Calculated properties

ring opening of adsorbed cyclo[CH(O)CHCHCHCH] to CHCHCHCHCHO* on Mo(110) by r2SCAN+rVV10//rev-vdW-DF2 (remark: the same calculation in rev-vdW-DF2 missed its lab check) → activation energy (Ea) relative to the adsorbed reactant state 0.61 eV
the reaction Ru(CH2CHCHCH)(PhEt)* → Ru(PhEt)* + CH2CHCHCH* on Ru(0001), PhEt: ethylbenzene by RPBE//rev-vdW-DF2 → activation energy (Ea) relative to the adsorbed reactant state 0.12 eV